crystal & symmetry & case & functional & remark & result \\
\hline
C$_{10}$H$_6$O$_6$ & C2/c & P = 6 GPa & r2SCAN+D3(BJ) & - & frequency of the lowest Γ-point optical mode (negative values denote imaginary frequencies) 82.35 1/cm \\
Co$_2$Fe$_3$Mn$_2$Ni$_3$ & P4/mmm & - & PBEsol+DMFT & - & max. long-lived d moment (PM state) 1.982 Bohr magnetons; maximum short-time (τ = 0) d-shell moment 2.458 Bohr magnetons \\
CdMg$_2$Se$_4$Zn & I-42m & - & r²SCAN & - & effective mass of electrons 0.17 mₑ \\
HgO$_6$Zn$_5$ & C2/m & - & r²SCAN & - & volume 10.6 Å3/atom \\
Ba$_4$BiNiO$_8$ & Cmmm & uniaxially strained by +3% along [001] & AM05 & - & mean density of states in a window of roughly ±0.4 eV centred on E$_F$ 0.394 states/eV per atom \\
AgInSe$_2$ & P4$_2$/m & uniaxially strained by -0.5% along [100] & r²SCAN & - & ΔE vs. the undeformed cell 0.045 meV/atom; uniaxial stress (+ tensile, − compressive) -0.051 GPa \\
HfPd$_2$ & I4/mmm & - & GGA-PBEsol & - & mean density of states in a window of roughly ±0.2 eV centred on E$_F$ 0.603 states/eV per atom; ⟨v$_F$⟩ 4.387 10⁵ m/s \\
GeIrTi & Pnma & - & GGA-PBEsol & - & B$_0$ 207 GPa \\
Fe$_5$MnNi$_2$ & P4$_2$/mmc & - & SOGGA & - & mean density of states in a window of roughly ±0.4 eV centred on E$_F$ 1.243 states/eV per atom; electron spin polarization in an energy window around E$_F$ -33.42 %; maximum local spin moment 2.675 Bohr magnetons \\
MoPt$_3$ & Pmmm & - & PBEsol+DMFT & - & max. long-lived d moment (PM state) 0.172 Bohr magnetons; maximum short-time (τ = 0) d-shell moment 1.784 Bohr magnetons; quasiparticle mass enhancement 1.073 \\
BeMnTe$_2$ & I-42d & - & WC & not the ground state & maximum local spin moment 4.180 Bohr magnetons \\
CdZn7Te8 & P3m1 & - & MACE-MPA-0 (machine-learned potential) & - & E$_f$ -0.49 eV atom⁻¹ \\
Ag$_5$Cu$_2$ & I4/mmm & - & DFT-LDA & - & mean density of states in a window of roughly ±0.2 eV centred on E$_F$ 0.286 states/eV per atom \\
SrPtAl2 & P21/m & - & PET-OMat-S (machine-learned potential) & - & arithmetic mean of the Voigt and Reuss shear moduli 32.95 GPa; Young's modulus (Voigt–Reuss–Hill average) 84.19 GPa; highest Γ-point phonon frequency of the simulation cell 320.6 1/cm; Poisson's ratio (Voigt–Reuss–Hill average) 0.277; longitudinal wave velocity of the polycrystalline aggregate 4.135 km s⁻¹; isotropic aggregate V$_S$ 2.295 km s⁻¹ \\
C$_4$CrTiV$_2$ & R3m & (0001) plane strained biaxially by +1.5%, remaining dimensions unchanged & vdW-DF2 & - & mean density of states in a window of roughly ±0.2 eV centred on E$_F$ 0.608 states/eV per atom \\
Cr$_3$Mn$_2$Mo$_2$Ru & Pmmm & P = 6 GPa & MACE-MPA-0 (machine-learned potential) & - & volume 13.1 Å3/atom \\